Simulation summary

Within DFT (r2SCAN), an O atom (bonded to 2 In and 1 Ga; 3.25 Å from the defect) at an O vacancy holding two H (charge +2; as one H on metal and a hydroxyl; the missing O was bonded to 2 In and 1 Zn; nearest metals In at 2.0 Å, In at 2.3 Å, Zn at 2.7 Å, Ga at 3.4 Å and Ga at 3.6 Å) in amorphous InGaZnO4 (remark: such values missed their lab check; a learned potential made the glass; the structure isn't a minimum in HSE06) is found to have a ¹⁷O quadrupole coupling constant (C_Q) of 4.38 MHz and an EFG asymmetry parameter η of 0.34.
An O atom (bonded to 4 In; 3.28 Å from the defect) at interstitial H (charge -1; as a hydroxyl; nearest metals In at 2.7 Å, In at 2.7 Å, In at 2.9 Å, In at 3.1 Å and Zn at 3.1 Å) in amorphous In-Zn oxide (In:Zn = 1:1) was studied in LAK on r2SCAN geometries (remark: such values missed their lab check; a learned potential made the glass; it may ionize in a larger cell; metals trap two of the electrons, and in HSE06 such forms are almost never as stable as charge +1; includes a lasting rearrangement of the glass), where its ¹⁷O quadrupole coupling constant (C_Q) equals -1.14 MHz.
An O atom (bonded to 2 Ga and 2 Zn at 1.85 to 2.36 Å) in amorphous In-Ga-Zn oxide (In:Ga:Zn = 2:1:2) (defect-free, quenched sample 3) was studied in HSE06 on r2SCAN geometries (remark: such values missed their lab check; a learned potential made the glass), where its ¹⁷O quadrupole coupling constant (C_Q) equals 2.71 MHz.
Within HSE06 on r2SCAN geometries, an O atom (bonded to 2 In and 1 Zn; 3.02 Å from the defect) at interstitial H (charge +1; as a hydroxyl; nearest metals Ga at 2.3 Å, Zn at 2.4 Å, Zn at 2.5 Å, Zn at 2.6 Å and In at 3.1 Å) in In-Ga-Zn oxide (amorphous, 1:1:2 metal atomic ratio) (remark: such values missed their lab check; a learned potential made the glass) is found to have a ¹⁷O quadrupole coupling constant (C_Q) of 5.31 MHz.
An O atom (bonded to 2 In and 2 Ga at 1.85 to 2.57 Å) in amorphous In-Ga-Zn oxide (In:Ga:Zn = 2:2:1) (defect-free, quenched sample 7) was studied in DFT (r2SCAN) (remark: such values missed their lab check; a learned potential made the glass), where its ¹⁷O quadrupole coupling constant (C_Q) equals -4.27 MHz and its EFG asymmetry parameter η equals 0.53.
Within HSE06 on r2SCAN geometries, an O atom (bonded to 1 In and 2 Ga; 2.88 Å from the defect) at an O vacancy holding two H (charge +2; as one H on metal and a hydroxyl; the missing O was bonded to 2 In and 2 Ga; nearest metals Ga at 2.0 Å, In at 2.2 Å, Ga at 2.2 Å, In at 2.7 Å and Ga at 3.4 Å) in amorphous In-Ga-O with In:Ga = 3:1 (remark: such values missed their lab check; a learned potential made the glass) is found to have a ¹⁷O quadrupole coupling constant (C_Q) of 5.05 MHz.
Within DFT (r2SCAN), an O atom (bonded to 3 In at 2.12 to 2.18 Å) in In-Ga-Zn oxide (amorphous, 5:1:3 metal atomic ratio) (defect-free, quenched sample 1) (remark: such values missed their lab check; a learned potential made the glass) is found to have a ¹⁷O quadrupole coupling constant (C_Q) of 4.23 MHz and an EFG asymmetry parameter η of 0.53.
An O atom (bonded to 1 Ga and 3 Zn; 2.73 Å from the defect) at interstitial H (charge -1; as H on metal; nearest metals Ga at 1.6 Å, Ga at 2.0 Å, Zn at 2.6 Å, Zn at 3.1 Å and In at 3.3 Å) in In-Ga-Zn oxide (amorphous, 2:1:3 metal atomic ratio) was studied in HSE06 on r2SCAN geometries (remark: such values missed their lab check; a learned potential made the glass; usually not the lowest form at this charge), where its ¹⁷O quadrupole coupling constant (C_Q) equals 2.42 MHz.
Within HSE06 on r2SCAN geometries, an O atom (bonded to 1 In and 2 Ga; 3.36 Å from the defect) at an O vacancy holding two H (charge +2; as one H on metal and a hydroxyl; the missing O was bonded to 2 In, 1 Ga and 1 Zn; nearest metals Ga at 1.7 Å, In at 2.2 Å, Zn at 2.6 Å, In at 2.7 Å and Ga at 3.7 Å) in In-Ga-Zn oxide (amorphous, 1:3:2 metal atomic ratio) (remark: such values missed their lab check; a learned potential made the glass) is found to have a ¹⁷O quadrupole coupling constant (C_Q) of 5.49 MHz.
Within LAK on r2SCAN geometries, an O atom (bonded to 1 In, 1 Ga and 1 Zn; 3.94 Å from the defect) at an O vacancy (charge 0; the missing O was bonded to 1 In, 1 Ga and 1 Zn; nearest metals Ga at 1.4 Å, Zn at 1.5 Å, In at 2.8 Å, Ga at 3.3 Å and Zn at 3.5 Å) in In-Ga-Zn oxide (amorphous, 1:1:4 metal atomic ratio) (remark: such values missed their lab check; a learned potential made the glass) is found to have a ¹⁷O quadrupole coupling constant (C_Q) of 4.81 MHz.
An O atom (bonded to 4 In; 3.92 Å from the defect) at an O vacancy (charge +2; the missing O was bonded to 4 In; nearest metals In at 2.2 Å, In at 2.4 Å, In at 2.4 Å, In at 2.7 Å and In at 4.0 Å) in amorphous In2O3 was studied in DFT (r2SCAN) (remark: such values missed their lab check; a learned potential made the glass), where its ¹⁷O quadrupole coupling constant (C_Q) equals -1.78 MHz and its EFG asymmetry parameter η equals 0.83.
Within DFT (r2SCAN), an O atom (bonded to 3 In and 1 Zn at 1.96 to 2.42 Å) in amorphous In-Zn-O with In:Zn = 5:1 (defect-free, quenched sample 1) (remark: such values missed their lab check; a learned potential made the glass) is found to have a ¹⁷O quadrupole coupling constant (C_Q) of 3.09 MHz and an EFG asymmetry parameter η of 0.74.
An O atom (neighbours Ga at 1.83 Å (which has 4 O), Ga at 1.89 Å (4 O), Ga at 1.97 Å (5 O); 2.29 Å from the defect) at an O vacancy holding one H (charge +1; as H on metal; the missing O was bonded to 4 Ga; nearest metals Ga at 1.8 Å, Ga at 2.0 Å, Ga at 2.2 Å, Ga at 2.2 Å and Ga at 3.3 Å) in amorphous In-Ga-O with In:Ga = 1:2 was studied in LAK on r2SCAN geometries (remark: such values missed their lab check; a learned potential made the glass), where its ¹⁷O quadrupole coupling constant (C_Q) equals 5.14 MHz and its EFG asymmetry parameter η equals 0.24.
Within DFT (r2SCAN), an O atom (bonded to 3 Ga; 3.17 Å from the defect) at an O vacancy holding one H (charge +1; as H on metal; the missing O was bonded to 3 Ga; nearest metals Ga at 1.7 Å, Ga at 2.5 Å, Ga at 2.6 Å, Ga at 3.6 Å and Ga at 3.6 Å) in amorphous Ga2O3 (remark: such values missed their lab check; a learned potential made the glass; includes a lasting rearrangement of the glass) is found to have a ¹⁷O quadrupole coupling constant (C_Q) of -5.91 MHz and an EFG asymmetry parameter η of 0.69.
Within DFT (r2SCAN), an O atom (bonded to 1 In and 2 Zn; 2.85 Å from the defect) at an O vacancy holding two H (charge +2; as one H on metal and a hydroxyl; the missing O was bonded to 3 In; nearest metals In at 2.1 Å, In at 2.2 Å, In at 2.9 Å, Zn at 3.5 Å and In at 3.6 Å) in amorphous In-Zn-O with In:Zn = 1:5 (remark: such values missed their lab check; a learned potential made the glass) is found to have a ¹⁷O quadrupole coupling constant (C_Q) of 5.12 MHz and an EFG asymmetry parameter η of 0.23.
An O atom (bonded to 2 In and 2 Ga at 1.83 to 2.58 Å) in amorphous In-Ga oxide (In:Ga = 1:1) (defect-free, quenched sample 2) was studied in r2SCAN with semicore states (remark: such values missed their lab check; a learned potential made the glass), where its ¹⁷O quadrupole coupling constant (C_Q) equals 3.82 MHz.
An O atom (bonded to 3 In and 1 Ga; 3.80 Å from the defect) at interstitial H (charge +1; as a hydroxyl; nearest metals In at 2.6 Å, Zn at 2.7 Å, In at 2.7 Å, Ga at 2.7 Å and In at 2.8 Å) in amorphous In-Ga-Zn oxide (In:Ga:Zn = 3:1:1) was studied in LAK on r2SCAN geometries (remark: such values missed their lab check; a learned potential made the glass), where its ¹⁷O quadrupole coupling constant (C_Q) equals 2.68 MHz.
An O atom (bonded to 2 In and 2 Ga; 2.94 Å from the defect) at interstitial H (charge -1; as H on metal; nearest metals Zn at 1.8 Å, In at 1.9 Å, Zn at 2.5 Å, In at 2.7 Å and Ga at 3.3 Å) in In-Ga-Zn oxide (amorphous, 3:1:2 metal atomic ratio) was studied in HSE06 on r2SCAN geometries (remark: such values missed their lab check; a learned potential made the glass; usually not the lowest form at this charge; includes a lasting rearrangement of the glass), where its ¹⁷O quadrupole coupling constant (C_Q) equals -2.32 MHz.
An O atom (of a hydroxyl; neighbours In at 2.11 Å (which has 5 O), In at 2.25 Å (5 O), In at 2.31 Å (6 O); H at 0.989 Å; 0.99 Å from the defect) at interstitial H (charge +1; as a hydroxyl; nearest metals In at 2.5 Å, In at 2.6 Å, Ga at 2.6 Å, In at 2.6 Å and In at 2.7 Å) in amorphous In-Ga oxide (In:Ga = 2:1) was studied in DFT (r2SCAN) (remark: such values missed their lab check; a learned potential made the glass), where its ¹⁷O quadrupole coupling constant (C_Q) equals -4.39 MHz and its EFG asymmetry parameter η equals 0.51.
An O atom (bonded to 2 In and 1 Ga; 3.71 Å from the defect) at an O vacancy (charge +2; the missing O was bonded to 1 In and 2 Ga; nearest metals In at 1.8 Å, Ga at 1.9 Å, Ga at 2.2 Å, Ga at 3.5 Å and Zn at 3.7 Å) in In-Ga-Zn oxide (amorphous, 1:2:1 metal atomic ratio) was studied in HSE06 on r2SCAN geometries (remark: such values missed their lab check; a learned potential made the glass; includes a lasting rearrangement of the glass), where its ¹⁷O quadrupole coupling constant (C_Q) equals 5.32 MHz.
Within LAK on r2SCAN geometries, an O atom (bonded to 4 Zn; 3.75 Å from the defect) at interstitial H (charge +1; as a hydroxyl; nearest metals Zn at 2.3 Å, Zn at 2.4 Å, Ga at 2.5 Å, Zn at 2.5 Å and Zn at 2.6 Å) in amorphous Ga-Zn-O with Ga:Zn = 1:2 (remark: such values missed their lab check; a learned potential made the glass) is found to have a ¹⁷O quadrupole coupling constant (C_Q) of 4.26 MHz.
An O atom (bonded to 3 In and 1 Ga; 3.25 Å from the defect) at interstitial H (charge -1; as a hydroxyl; nearest metals Ga at 2.4 Å, Zn at 2.5 Å, Ga at 2.8 Å, Ga at 2.9 Å and In at 3.0 Å) in In-Ga-Zn oxide (amorphous, 4:2:3 metal atomic ratio) was studied in LAK on r2SCAN geometries (remark: such values missed their lab check; a learned potential made the glass; it may ionize in a larger cell; metals trap two of the electrons, and in HSE06 such forms are almost never as stable as charge +1; includes a lasting rearrangement of the glass), where its ¹⁷O quadrupole coupling constant (C_Q) equals -2.46 MHz.
An O atom (bonded to 2 In and 1 Ga; to 2 In, 1 Ga and 1 Zn without the defect; 2.47 Å from the defect) at an O vacancy holding two H (charge +2; as one H on metal and a hydroxyl; the missing O was bonded to 3 In and 1 Ga; nearest metals In at 2.2 Å, In at 2.2 Å, In at 2.3 Å, Ga at 2.4 Å and In at 3.1 Å) in amorphous In-Ga-Zn oxide (In:Ga:Zn = 4:1:1) was studied in LAK on r2SCAN geometries (remark: such values missed their lab check; a learned potential made the glass), where its ¹⁷O quadrupole coupling constant (C_Q) equals 4.51 MHz.
An O atom (bonded to 4 Zn; 3.89 Å from the defect) at an O vacancy (charge 0; the missing O was bonded to 2 In and 3 Zn; nearest metals Zn at 2.0 Å, In at 2.0 Å, Zn at 2.1 Å, In at 2.2 Å and Zn at 2.5 Å) in amorphous In-Zn-O with In:Zn = 1:2 was studied in DFT (r2SCAN) (remark: such values missed their lab check; a learned potential made the glass; it may ionize in a larger cell), where its ¹⁷O quadrupole coupling constant (C_Q) equals 2.52 MHz and its EFG asymmetry parameter η equals 0.26.
An O atom (bonded to 1 In, 1 Ga and 1 Zn; 3.60 Å from the defect) at interstitial H (charge -1; as a hydroxyl; nearest metals In at 2.4 Å, In at 2.6 Å, Zn at 2.6 Å, In at 2.6 Å and In at 3.3 Å) in In-Ga-Zn oxide (amorphous, 2:1:1 metal atomic ratio) was studied in HSE06 on r2SCAN geometries (remark: such values missed their lab check; a learned potential made the glass; it may ionize in a larger cell; metals trap two of the electrons, and in HSE06 such forms are almost never as stable as charge +1), where its ¹⁷O quadrupole coupling constant (C_Q) equals 5.93 MHz.
Within DFT (r2SCAN), an O atom (bonded to 3 In; 3.35 Å from the defect) at interstitial H (charge +1; as a hydroxyl; nearest metals In at 2.6 Å, In at 2.7 Å, In at 2.7 Å, Ga at 2.9 Å and In at 3.0 Å) in In-Ga-Zn oxide (amorphous, 10:1:1 metal atomic ratio) (remark: such values missed their lab check; a learned potential made the glass) is found to have a ¹⁷O quadrupole coupling constant (C_Q) of 5.91 MHz and an EFG asymmetry parameter η of 0.51.
An O atom (bonded to 3 Ga and 1 Zn; 4.00 Å from the defect) at interstitial H (charge +1; as a hydroxyl; nearest metals Ga at 2.5 Å, Zn at 2.6 Å, Ga at 2.8 Å, Ga at 3.4 Å and Zn at 3.5 Å) in amorphous Ga-Zn-O with Ga:Zn = 5:1 was studied in HSE06 on r2SCAN geometries (remark: such values missed their lab check; a learned potential made the glass; includes a lasting rearrangement of the glass), where its ¹⁷O quadrupole coupling constant (C_Q) equals -1.85 MHz.
Within HSE06 on r2SCAN geometries, an O atom (bonded to 2 Ga and 2 Zn at 1.89 to 2.11 Å) in In-Ga-Zn oxide (amorphous, 1:3:6 metal atomic ratio) (defect-free, quenched sample 1) (remark: such values missed their lab check; a learned potential made the glass) is found to have a ¹⁷O quadrupole coupling constant (C_Q) of -2.75 MHz.
An O atom (bonded to 2 Ga and 1 Zn; 2.74 Å from the defect) at an O vacancy holding one H (charge +1; as H on metal; the missing O was bonded to 2 Ga and 1 Zn; nearest metals Ga at 1.8 Å, Zn at 2.0 Å, Ga at 2.5 Å, Zn at 3.1 Å and Ga at 3.3 Å) in amorphous Ga-Zn-O with Ga:Zn = 2:1 was studied in HSE06 on r2SCAN geometries (remark: such values missed their lab check; a learned potential made the glass), where its ¹⁷O quadrupole coupling constant (C_Q) equals 4.94 MHz.
An O atom (bonded to 1 In and 3 Zn; 2.58 Å from the defect) at interstitial H (charge -1; as a hydroxyl; nearest metals Zn at 2.4 Å, In at 2.6 Å, In at 2.8 Å, In at 2.9 Å and In at 3.1 Å) in In-Ga-Zn oxide (amorphous, 5:1:6 metal atomic ratio) was studied in LAK on r2SCAN geometries (remark: such values missed their lab check; a learned potential made the glass; metals trap two of the electrons, and in HSE06 such forms are almost never as stable as charge +1; includes a lasting rearrangement of the glass), where its ¹⁷O quadrupole coupling constant (C_Q) equals 2.77 MHz.
Within r2SCAN with semicore states, an O atom (bonded to 1 In and 3 Zn at 2.04 to 2.12 Å) in amorphous In-Zn-O with In:Zn = 1:3 (defect-free, quenched sample 3) (remark: such values missed their lab check; a learned potential made the glass) is found to have a ¹⁷O quadrupole coupling constant (C_Q) of -2.31 MHz.